Computed values

Formula & Space group & Theory & Electron effective mass [electron masses] \\
\hline
Rb$_4$ZnSb$_2$ & R$\bar{3}$m, rhombohedral & r²SCAN+rVV10 & 0.26 \\
RbKTl$_2$Br$_4$ & P2/m, monoclinic & r²SCAN+rVV10 & 0.45 \\
Ca7H12Cl2 & P-6 & r2SCAN meta-GGA & 3.90 \\
Sr2TbRuO6 & P21/c & r2SCAN meta-GGA & 1.00 \\
MgRu$_2$O$_8$ & P1, triclinic & r²SCAN+rVV10 & 5.20 \\
BiH4Cl & P21/m & r²SCAN+rVV10 & 0.17 \\
KGdCoO3 & Cmcm & r²SCAN+U & 1.00 \\
Li3Sr2US6 & C2/m & r2SCAN meta-GGA & 11.00 \\
double perovskite Sr$_2$AlNbO$_6$ & - & r2SCAN meta-GGA & 1.20 \\
Li2BaGeTe3S & Cm, #8 & r²SCAN+rVV10 & 0.36 \\
MnGaNbO$_6$ & P4$_2$nm, tetragonal & r²SCAN+U & 1.00 \\
MgIn$_2$N$_2$ & R$\bar{3}$m, rhombohedral & r2SCAN meta-GGA & 0.10 \\